PBEsol+DMFT run on Cs1 Cu1 F3 (No. 140) finished: largest lasting moment of a d shell in the paramagnet = 0.950 μB, largest instantaneous moment of a d shell = 0.980 μB
PBEsol+DMFT run on Fe1 Ga1 (No. 166), Bi_Ga center (site 1 of 3), 1 in 13 finished: largest lasting moment of a d shell in the paramagnet = 2.087 μB, largest instantaneous moment of a d shell = 2.462 μB
PBEsol+DMFT run on Co1 Ge1 Mn1 (No. 157), Vac_Ge (q = 0) center (next to 3 Co and 6 Mn), 27-atom cell finished: largest lasting moment of a d shell in the paramagnet = 3.306 μB, largest instantaneous moment of a d shell = 3.503 μB
PBEsol+DMFT run on Ag1 F5 Rh1 (No. 15) finished: largest lasting moment of a d shell in the paramagnet = 0.004 μB, largest instantaneous moment of a d shell = 0.894 μB
PBEsol+DMFT run on Co1 Ir2 Pt1 (No. 99), Al_Co center, 1 in 8 finished: largest lasting moment of a d shell in the paramagnet = 0.767 μB, largest instantaneous moment of a d shell = 1.637 μB
PBEsol+DMFT run on La2Co3PtAs4 (P-4m2), neutral Co vacancy (4-fold site), 30-atom cell finished: largest lasting moment of a d shell in the paramagnet = 0.762 μB, largest instantaneous moment of a d shell = 1.536 μB
PBEsol+DMFT run on MoVS3Se (P3m1), neutral S vacancy (site 3 of 6), 36-atom cell finished: largest lasting moment of a d shell in the paramagnet = 0.597 μB, largest instantaneous moment of a d shell = 1.868 μB
PBEsol+DMFT run on MnPt4PdAs (P4/mmm), neutral Pd vacancy, 28-atom cell finished: largest lasting moment of a d shell in the paramagnet = 4.153 μB, largest instantaneous moment of a d shell = 4.231 μB
PBEsol+DMFT run on Ag1 F8 Ga1 Ni2 (No. 65), Vac_F (q = 0) center (3-fold site), 24-atom cell finished: largest lasting moment of a d shell in the paramagnet = 1.940 μB, largest instantaneous moment of a d shell = 1.956 μB
PBEsol+DMFT run on CoPdSi (P4/nmm), (100) surface, 3.5 Å film finished: largest lasting moment of a d shell in the paramagnet = 0.789 μB, largest instantaneous moment of a d shell = 1.526 μB, mass enhancement of the quasiparticles = 2.587
PBEsol+DMFT run on C1 O4 Ti8 (No. 115) finished: largest lasting moment of a d shell in the paramagnet = 0.183 μB, largest instantaneous moment of a d shell = 1.615 μB
PBEsol+DMFT run on RhAl2 (P-62m), Pd substituting for Rh (site 1 of 2), 16.7% Pd finished: largest lasting moment of a d shell in the paramagnet = 0.049 μB, largest instantaneous moment of a d shell = 1.123 μB
PBEsol+DMFT run on Mn2 Ni9 Sb1 (No. 123), Si_Sb center, 1 in 4 finished: largest lasting moment of a d shell in the paramagnet = 3.411 μB, largest instantaneous moment of a d shell = 3.599 μB
PBEsol+DMFT run on (001) Ag1 Co1 Cu1 surface (No. 12), 13.5 Å film finished: largest lasting moment of a d shell in the paramagnet = 1.261 μB, largest instantaneous moment of a d shell = 1.725 μB, mass enhancement of the quasiparticles = 3.614
PBEsol+DMFT run on FeRhCo2N (P2/m) finished: largest lasting moment of a d shell in the paramagnet = 2.428 μB, largest instantaneous moment of a d shell = 2.722 μB
PBEsol+DMFT run on TiAlN (I-4m2), Zr substituting for Ti, 1 in 10 finished: largest lasting moment of a d shell in the paramagnet = 0.253 μB, largest instantaneous moment of a d shell = 1.568 μB